DFT results

Crystal; System; Method; Remark; Segregation energy from the same sort of site in bulk Al₃Sc (negative if bound) at the most stable site [eV]
N_i at the Σ5(210)[001] STGB in L1_2 Al₃Sc; 0.89 solute atoms per nm²; DFT (PBEsol); not checked against measurements; -0.64